First-principles data

* Mo$_{6}$N [P$\bar{3}$1m]: GGA-PBEsol minimum optical phonon frequency ω$_{min}$ at the Γ point (imaginary modes negative) 111.8 cm^-1
* LiNbO3-type zinc metagermanate [R3c]: r2SCAN meta-GGA density ρ 6.516 g/cm^3, mean distance to the closest neighbouring atom 1.892 Å, unit-cell parameter a 5.016 Å, unit-cell edge length c 13.05 Å, average nearest-neighbor distance at the 6-coordinate Ge site 1.911 Å
* ZnSiSb$_{2}$ [I$\bar{4}$2d], (100) biaxial strain, ε = +1%: HSE06 hybrid DFT V/N 27.9 Å^3/atom
* SrSiNb2O8 [C2/m]: GGA-PBEsol hole conductivity effective mass (directional harmonic mean) 1.566 m_0, isotropic shear modulus μ (Hill approximation) 31.78 GPa, E$_{Hill}$ 79.64 GPa, ν$_{VRH}$ 0.253, longitudinal wave velocity of the polycrystalline aggregate 4.808 km s⁻¹
* HfPdCu [P4/nmm]: HSE12+SOC V/N 16.1 Å^3/atom
* NbAu$_{2}$Ag [P4/mmm]: DFT-LDA V/N 16.5 Å^3/atom
* YNiZn$_{4}$ [P$\bar{6}$m2]: r2SCAN meta-GGA ρ$_{ph}$(300 K) in the ab plane 31.93 micro-ohm cm, phonon-limited resistivity along the c axis at room temperature 20.10 micro-ohm cm, electron-phonon coupling strength λ 0.544, electron MFP at room temperature 5.309 nm
* HfZr$_{2}$Cu [P4/mmm], (001) biaxial strain, ε = -0.8%: PET-OMat-S (machine-learned potential) V/N 19.9 Å^3/atom